## SiO$_{2}$(101) (α-cristobalite, single SiOH: 4.9 nm⁻²), Cl atom (in C3H7Cl3MoO; bonded to Mo; accepting an H bond from O; one of 3 alike) of the adsorbed product of the step O-MoCl4* + iPrOH → O-MoCl3(OiPr)* + HCl (earlier: MoCl5 binds at O-H and loses Cl as HCl), surface concentration Γ = 0.61 nm⁻²
HSE06 ΔSCF on r2SCAN+rVV10 geometries results
remark: its lab check passed, but had no case like this; the product may have lower forms
binding energy E$_{b}$ of the chlorine 2p3/2 level with respect to the vacuum level of the surface without adsorbates (calibrated to one measured line): 204.48 eV

## InGaZnO4 (P2/m), Fe on Ga's site, Ga and Zn ordered in rows, charge +1, spin 2, about Cs symmetry, nucleus: Ga with 4 O at 1.87 to 1.91 Å, 3.1 Å from the atom with the most spin
r2SCAN on HSE06 geometries results
remark: the isotropic part lacks core polarization; in a test radical the isotropic part was over 25% off the all-electron value
⁶⁹Ga isotropic hyperfine coupling: 8.45 MHz
⁶⁹Ga anisotropic hyperfine parameter b (A∥ = a + 2b): 0.97 MHz